DFT results

compound	symmetry	functional	longitudinal sound velocity vl (polycrystalline average) [km s⁻¹]	vt (polycrystal) [km s⁻¹]	θD from the elastic constants Cij [K]
beta-TiCu3	-	r2SCAN, from the elastic constants	5.48	2.72	386
ordered Cs0.5Rb0.5SCN	P1, No. 1	r2SCAN, from the elastic constants	2.63	1.40	149
GeAs2Te4	R-3m, No. 166	r2SCAN+rVV10, from the elastic constants	3.50	2.11	222
La3V2N6	I4/mmm	r2SCAN, from the elastic constants	6.53	3.65	498
Rb2TlAuS2	C2/c	PBEsol, from the elastic constants	1.98	0.75	82
NaLaAu2Ge2	P-3m1, No. 164	PBE, from the elastic constants	3.46	1.93	226
CaLu2O4	Fd-3m	r2SCAN, from the elastic constants	5.25	2.68	360
LuNpN2	P4/nmm	r2SCAN, from the elastic constants	4.96	2.86	390